Simulation summary

r²SCAN+rVV10 run on hydroxylated α-cristobalite SiO2(101) (single silanols, 4.9 OH/nm²), band of the Si-O stretch of O bonded to Al and Si (mixed with the Al-O stretch of O bonded to Al and Si; one mode per cell) at the reacting site after the step Al-O-H* + Hf(NMe2)4 → Al-O-Hf(NMe2)3* + HNMe2 (earlier: AlMe3 monomer binds at O-H and loses Me as CH4, then H2O replaces the grafted group's Me with OH, releasing CH4 (twice)), 1.6 nm² cell (remark: not checked against measurements; the product may have lower forms) finished: infrared intensity (per cell, field normal to the surface) = 120 km/mol